Computed values

AlN in the wurtzite structure with 25% Mg and 25% Zr cation substitution and sequential dopant filling of adjacent basal planes, monodomain state, Al$_{24}$Mg$_{12}$Zr$_{12}$N$_{48}$ cell at its equilibrium lattice parameters by r2SCAN+rVV10 (remark: not checked against measurements) -> elastic constant C11 270 GPa, elastic constant C12 111 GPa, elastic constant C13 118 GPa, elastic constant C33 235 GPa, elastic constant C44 60 GPa
neutral Ar atom interacting with a neutral Sb atom in vacuum, lowest-lying state found, taken as positive with the positive pole at Sb by scalar-relativistic r2SCAN -> dipole moment (2 Å apart) -3.53 D, dipole moment (2.2 Å apart) -2.93 D, dipole moment (2.4 Å apart) -2.36 D, dipole moment (2.6 Å apart) -1.75 D, dipole moment (2.8 Å apart) -1.25 D, dipole moment (3 Å apart) -0.87 D
tetragonal α-cristobalite SiO$_{2}$(101) slab covered by 2.4 OSi(CH3)3 and 2.4 OH per nm², etch step (*O)Si(CH3)3 + HF(g) → *OH + SiF(CH3)3(g) (HF breaking the last Si-O back bond), in-plane supercell area: 1.63 nm2 by ωB97M-V//r2SCAN+rVV10 with a CCSD(T) cluster correction (remark: r2SCAN+rVV10 missed its lab check on barriers) -> activation barrier (from the adsorbed state) 1.40 eV, transition-state energy (relative to the separated reactants) 0.91 eV, reverse barrier (from the adsorbed products) 1.69 eV
Σ31 (651)[-111] symmetric tilt grain boundary in bcc W by r2SCAN + Landauer transport (remark: this method missed its lab check; may not be converged) -> specific resistance 1.11 fΩ m², mean electron reflection probability 47.4 %, Landauer conductance per area 0.4282 ×10¹⁵ S/m²
one Ti atom on free-standing monolayer h-BN with a single B vacancy, at 6% biaxial tension by rev-vdW-DF2 on r2SCAN+rVV10 geometries (remark: not checked against measurements) -> barrier to pass through the sheet from where it lands 0.26 eV
amorphous HfO2 with 6.7 OH per nm², etch step *Hf + *OH + HF(g) + H2O(g) → *Hf-F + H2O(g) + H2O(g) (HF turning OH into H2O, with H2O as the proton's relay), 1.19 nm² cell by RPBE//r2SCAN+rVV10 (remark: not checked against measurements; a better way to the gas may need less; one patch of a glass that a learned potential made) -> desorption energy of both gaseous products 0.07 eV
interstitial H near the SiO$_{2}$/4H-SiC interfaces on both polar faces, 0.3 Å into the amorphous SiO2 from interface 2, the C face, (000-1), of 4H-SiC against SiO2, bonded to 1 C + 1 Si at charge +1, bonded to 1 Si at charge -1 by HSE06 (remark: one site in one model; not converged with the cell's size; its depth differs with its charge; this method missed its lab check) -> effective correlation energy U (charge 0) 0.37 eV
reaction Ru(acac)2(CO)* → Ru(acac)2* + CO* on Ru(10-15), acac: acetylacetonate by optB88-vdW//rev-vdW-DF2 (remark: this method puts whole depositions too far uphill) -> reaction energy (each species adsorbed separately) -0.32 eV
the Si vacancy on Hf/Si-terminated FeB-type HfSi(110), ideal cut by PBEsol + transition-state theory with r2SCAN vibrations (remark: the same calculation in r2SCAN missed its lab check on pure metals' adatoms; a lower path may exist; another, rearranged cut of this plane is lower; this ideal face wouldn't be stable in equilibrium) -> log10 of the defect's own diffusion coefficient in cm²/s at 300 °C (along [001]) -22.1, log10 of the surface mass-transport diffusivity δD in cm³/s at 100 °C (along [001], stoichiometric crystal) -70.6, log10 of the surface mass-transport diffusivity δD in cm³/s at 300 °C (along [001], stoichiometric crystal) -48.8, log10 of the surface mass-transport diffusivity δD in cm³/s at 400 °C (along [001], stoichiometric crystal) -42.8
the gas-phase dissociative electron attachment e⁻ + SiClBr2I → SiClBrI + Br⁻ by ωB97M-V//ωB97X-D3(BJ) (remark: not checked against measurements) -> thermochemical threshold energy at 0 K 0.51 eV
Al$_{2}$Ca$_{3}$Ge$_{2}$ (#71), r²SCAN geometry, a < b < c setting by LAK + Boltzmann transport with a constant mean free path (remark: the same calculation in r2SCAN missed its lab check; a component's sign depends on the scattering that is assumed; so anisotropic that a polycrystal's value can lie far from the mean) -> ordinary weak-field Hall coefficient at 295 K (negative if electron-like) (field along a) 3.01 ×10⁻¹⁰ m³/C, ordinary weak-field Hall coefficient at 295 K (negative if electron-like) (field along b) -0.056 ×10⁻¹⁰ m³/C, ordinary weak-field Hall coefficient at 295 K (negative if electron-like) (field along c) 4.12 ×10⁻¹⁰ m³/C, ordinary weak-field Hall coefficient at 295 K (negative if electron-like) (averaged over directions) 2.36 ×10⁻¹⁰ m³/C
amorphous In-Ga-Zn oxide (In:Ga:Zn = 2:1:1), O atom (bonded to 3 In and 1 Ga; 2.88 Å from the defect) at an O vacancy (charge 0; the missing O was bonded to 3 In and 1 Zn; nearest metals In at 1.8 Å, In at 2.0 Å, Zn at 2.1 Å, In at 2.6 Å and Ga at 3.3 Å) by LAK on r2SCAN geometries (remark: such values missed their lab check; a learned potential made the glass) -> quadrupole coupling C_Q of ¹⁷O 3.48 MHz
amorphous Al$_{2}$O$_{3}$ with 7.2 OH groups/nm², Mg atom (bonded to 2 C, and to 4 O of the surface) of intact adsorbed MgCp2, surface coverage 0.90 nm⁻² by r2SCAN ΔSCF on r2SCAN+rVV10 geometries (remark: not checked against measurements; one small patch, and a learned potential made the glass; the surface is metastable, as it has a lower form; partly dissociated, with a bond stretched by over 18%; a bond of the surface opens) -> core-level Mg 2p3/2 binding-energy shift (relative to Mg bonded to 10 C in gaseous MgCp2) -1.17 eV, initial-state part of the Mg 2p3/2 shift (relative to Mg bonded to 10 C in gaseous MgCp2) -0.39 eV, final-state (screening) part of the Mg 2p3/2 shift (relative to Mg bonded to 10 C in gaseous MgCp2) -0.78 eV
Br adsorbed on clean Si(100)-p(2×2) with tilted dimers, 3.4 atoms/nm², in-plane supercell area: 1.18 nm2 by HSE06//r2SCAN+rVV10 (remark: r2SCAN+rVV10 missed its lab check on level shifts) -> highest occupied level of the slab (relative to vacuum) -5.86 eV, lowest unoccupied level of the slab (relative to vacuum) -4.79 eV
CSi (#186), substitutional Si on the C site at the (5,3) triple Shockley stacking fault on the (0001) plane, polytype 4H, Zhdanov numbers along the outward normal of the Si face, net charge 0 by HSE06 on r2SCAN geometries (VASP) (remark: not checked against measurements) -> segregation energy (on the site nearest the fault plane, negative if bound, from the bulk's cubic site) 0.006 eV
gaseous Hf(OEt)4, name: tetraethoxohafnium by ωB97X-D3(BJ) -> Hirshfeld charge on the Hf atom 0.85 e, Hirshfeld charge on each ethoxo ligand -0.21 e
gas-phase ion-pair formation e⁻ + TeH(OEt) → TeH⁻ + OEt⁺ (rearranged) + e⁻ by CCSD(T)//ωB97X-D3(BJ) (remark: not checked against measurements) -> thermochemical threshold energy at 0 K 6.40 eV
gas-phase dissociative ionization e⁻ + TiCpBr → TiBr + Cp⁺ + 2 e⁻ by r2SCAN-D4//ωB97X-D3(BJ) (remark: not checked against measurements) -> thermochemical threshold energy at 0 K 12.66 eV
gas-phase reaction Hf(NMe2)3(OAc) → Hf(NMe2)3 + OAc by a collision-limit estimate on ωB97M(2)//PBE0-D3(BJ) (remark: not checked against measurements; the functionals disagree widely) -> log10 of an upper bound on the high-pressure rate constant in s⁻¹ (200 °C) -43.5, log10 of an upper bound on the high-pressure rate constant in s⁻¹ (300 °C) -32.4, log10 of an upper bound on the high-pressure rate constant in s⁻¹ (400 °C) -24.7
elementary step CO$_{2}$* + * → CO* + O* on NiSi$_{2}$(111) with Si termination by rev-vdW-DF2 (remark: not checked against measurements) -> reaction energy (each species adsorbed separately) 0.71 eV
free-standing wurtzite (P6_3mc) ZnO(11$\bar{2}$0) slab with 10 cation layers, 1 O replaced by 2 F apiece on each surface per 29 Å² cell by r2SCAN+rVV10 (remark: the same calculation in HSE06 missed its lab check; the k-mesh can miss a band edge) -> ionisation energy (from the bulk band edge, mean of both faces) 6.55 eV
C$_{2}$H$_{5}$* → CH$_{3}$* + CH$_{2}$* on Al/Sc-terminated Al$_{3}$Sc(111) by RPBE//rev-vdW-DF2 -> activation barrier from the adsorbed reactant 1.81 eV
aqueous cleavage of the Ge-Ge bond of Ge(GeH3)(OH)2-GeH3 (a cluster model of germanium) by F⁻ with NH4⁺, associative reaction path, 1 M etchant as a preformed complex, 3 added explicit waters by LC-ωPBE-D3(BJ)/SMD//B3LYP-D4 (remark: this method missed its lab check; the change with temperature is unreliable; ωB97M-V's barriers for Ge and SiGe are far above those from measured etch rates) -> log10 of the Eyring rate per bond in s⁻¹ (80 °C, 1 mol/L of preassociated etchant) -7.5
Al (#225), (111) cleavage with Nb replacing Al atoms at the fracture plane, 1 Nb per 4 primitive in-plane unit cells (planar density 3.63 × 10¹⁴ cm⁻²), electrically neutral cell, cleaved between layers initially 2.30 Å apart, Nb on the relaxed fracture surface by r2SCAN -> Bader charge of Nb -0.37 e, shortest Nb-Al distance 2.715 Å, height of Nb above the outermost host atom -0.28 Å